Simulation summary

## m-HfO₂ (100) slab in vacuum (P21/c, 4 cation layers), adsorbate-free
one-shot HSE06 on r2SCAN+rVV10 orbitals and geometries results
remark: not checked against measurements; the k-mesh can miss a band edge
ionisation energy (mean of both faces): 8.31 eV
electron affinity (mean of both faces): 2.92 eV
theoretical band gap (counting any surface states): 5.38 eV

## a free-standing (001) film of 2 cation layers cut from monoclinic (P21/c) Hf0.5Zr0.5O2, Hf and Zr in alternate planes, in-plane lattice relaxed, with areas as cut, bare
HSE06 on r2SCAN+rVV10 geometries results
remark: not checked against measurements; the film left that phase as it relaxed, and what it became depends on the search; the k-mesh can miss a band edge
ionisation energy (mean of both faces): 9.43 eV
electron affinity (mean of both faces): 2.96 eV
theoretical band gap (counting any surface states): 6.47 eV

## m-ZrO₂ (001) slab in vacuum (P21/c, 6 cation layers), uncapped, biaxial strain: +3%
one-shot HSE06 on r2SCAN+rVV10 orbitals and geometries results
remark: not checked against measurements; the k-mesh can miss a band edge
ionisation energy (mean of both faces): 7.89 eV
electron affinity (mean of both faces): 2.68 eV
theoretical band gap (counting any surface states): 5.21 eV